DFT results

V_GaH_2 complex near the Al$_{2}$O$_{3}$/GaN(0001) interface, in the GaN, 0.8 Å away from interface 1 with Al$_{2}$O$_{3}$, gallium face (0001) by r²SCAN (remark: one site in one model; includes a wider rearrangement of the stack; the same calculation in HSE06 missed its lab check) => E$_{t}$ − E$_{v}$ (+4/+3), GaN 0.09 eV, E$_{t}$ − E$_{v}$ (+3/0), GaN 0.36 eV, E$_{t}$ − E$_{v}$ (+3/-1), GaN 0.39 eV
Ga vacancy near the SiO$_{2}$/GaN interface, polar faces, depth 1.2 Å in GaN, interface 2 = N-polar (000$\bar{1}$) GaN meeting SiO$_{2}$, 4 N nearest neighbours by HISS (remark: one site in one model; a metastable level in HSE06; the defect moves or rebonds away from this site; not converged with the cell's size; an unsure charge correction; the same calculation in HSE06 missed its lab check) => E$_{t}$ − E$_{v}$ (-2/-3), GaN 2.39 eV